DFT results

Q: What does r2SCAN with HSE06's shift give for amorphous As50Se50 (remark: a learned potential made the glass)?
A: The refractive index at 1550 nm is 3.058.

Q: What does r2SCAN with HSE06's shift give for amorphous Ge35S65 (remark: a learned potential made the glass)?
A: The refractive index at 1550 nm is 2.127.

Q: What does hybrid DFT (HSE06) give for amorphous 50.4Al2O3·49.6SiO2 (remark: a learned potential made the glass)?
A: The calculated gap with tail states is 5.64 eV.

Task: estimate the DFT (r2SCAN) result for amorphous Ge32Te10Se58 (remark: a learned potential made the glass).
Answer: static dielectric constant 9.95

Q: What does DFT (r2SCAN) give for amorphous 32.5Y2O3·39.7ZrO2·27.8HfO2 (remark: a learned potential made the glass)?
A: The static dielectric constant is 20.3.

Task: estimate the r2SCAN+rVV10 result for amorphous 80.2SiO2·10.2B2O3·9.6Al2O3 (remark: a learned potential made the glass).
Answer: density 2.222 g/cm³, Young's modulus 62.3 GPa, mean coordination of the cations 3.86, mean bond length 1.609 Å and formation energy -2.91 eV/atom

Q: What does r2SCAN with HSE06's shift give for amorphous 19Nb2O5·8.3ZrO2·72.6TeO2 (remark: a learned potential made the glass)?
A: The calculated Tauc gap is 3.59 eV and the refractive index at 633 nm is 2.166.

Task: estimate the DFT (r2SCAN) result for amorphous Hf0.58La0.42O1.559N0.154 (remark: a learned potential made the glass).
Answer: static dielectric constant 22.1

Task: estimate the DFT (r2SCAN) result for amorphous 66.3SnO2·12.4Al2O3·21.3WO3 (remark: a learned potential made the glass).
Answer: static dielectric constant 13.1

Q: What does r2SCAN+rVV10 give for amorphous Hf57Ta43 oxide (remark: a learned potential made the glass)?
A: The density is 8.440 g/cm³, the Young's modulus is 118 GPa, the mean coordination of the cations is 6.03, the mean bond length is 2.049 Å and the formation energy is -3.39 eV/atom.

Q: What does r2SCAN+rVV10 give for amorphous 59Ta2O5·41Y2O3 (remark: a learned potential made the glass)?
A: The density is 7.085 g/cm³, the Young's modulus is 97.5 GPa, the mean coordination of the cations is 6.30, the mean bond length is 2.135 Å and the formation energy is -3.38 eV/atom.

Q: What does r2SCAN with HSE06's shift give for amorphous Si13Se50Te37 (remark: a learned potential made the glass)?
A: The refractive index at 1550 nm is 3.257.

Q: What does r2SCAN with HSE06's shift give for amorphous Ge38Ga14Se48 (remark: a learned potential made the glass)?
A: The refractive index at 1550 nm is 3.382.

Q: What does r2SCAN with HSE06's shift give for amorphous 69.2ZrO2·17.3HfO2·8.1Y2O3·5.4TiO2 (remark: a learned potential made the glass)?
A: The calculated Tauc gap is 4.94 eV and the refractive index at 633 nm is 2.157.

Task: estimate the r2SCAN with HSE06's shift result for amorphous Sb44Te17Se39 (remark: a learned potential made the glass).
Answer: refractive index at 1550 nm 4.019

Q: What does r2SCAN+rVV10 give for amorphous 43.1HfO2·19.8Al2O3·37.1SiO2 (remark: a learned potential made the glass)?
A: The density is 5.183 g/cm³, the Young's modulus is 109 GPa, the mean coordination of the cations is 4.91, the mean bond length is 1.893 Å and the formation energy is -3.29 eV/atom.

Task: estimate the r2SCAN+rVV10 result for amorphous 73.8HfO2·23.6SiO2·2.6Nb2O5 (remark: a learned potential made the glass).
Answer: density 7.416 g/cm³, Young's modulus 127 GPa, mean coordination of the cations 5.74, mean bond length 2.022 Å and formation energy -3.48 eV/atom

Q: What does DFT (r2SCAN) give for amorphous Si22Ag20Te58 (remark: a learned potential made the glass)?
A: The static dielectric constant is 23.8.

Q: What does r2SCAN+rVV10 give for amorphous Hf60Zr25Si15 oxide (remark: a learned potential made the glass)?
A: The density is 7.415 g/cm³, the Young's modulus is 141 GPa, the mean coordination of the cations is 6.10, the mean bond length is 2.064 Å and the formation energy is -3.59 eV/atom.

Task: estimate the r2SCAN with HSE06's shift result for amorphous Ge25Sb20Se55 (remark: a learned potential made the glass; this method failed a lab check: Tauc gap, between like materials).
Answer: calculated Tauc gap 0.978 eV

Task: estimate the r2SCAN with HSE06's shift result for amorphous Ge48Te52 (remark: a learned potential made the glass).
Answer: refractive index at 1550 nm 4.724

Q: What does DFT (r2SCAN) give for amorphous 44.3B2O3·36.1SiO2·12.3K2O·7.4Al2O3 (remark: a learned potential made the glass)?
A: The static dielectric constant is 5.06.

Task: estimate the r2SCAN with HSE06's shift result for amorphous 53ZnO·39SnO2·8ZrO2 (remark: a learned potential made the glass).
Answer: refractive index at 633 nm 2.057

Q: What does DFT (r2SCAN) give for amorphous Sn15Se85 (remark: a learned potential made the glass)?
A: The static dielectric constant is 9.16.